First-principles data

Tl₃AtF₂ (P2₁/m) by r2SCAN+rVV10 → hole effective mass at 11° from the normal to the ab plane 0.31 m_0, effective mass of holes at 11° to the a-axis 0.97 m_0, hole eff. mass (b direction) 1.2 m_0